Simulation summary

rVV10 run on VNb2S6 in P-31m finished: formation energy per atom = -1.09 eV per atom
PBEsol run on B20 GaPd, (0 0 1) facet, 9.8 Å film finished: vacuum work function = 4.52 eV
r2SCAN+D3(BJ) run on MoW2SnS8 in Pmm2, point defect As_S (next to 1 Mo and 2 W), 1 in 16 finished: mean density of states in a window of roughly ±0.4 eV centred on EF = 0.294 states/eV per atom
r²SCAN run on NiRu2Mo in Imm2, (1 0 0) facet, 5.4 Å film finished: specific surface energy = 2.86 J/m^2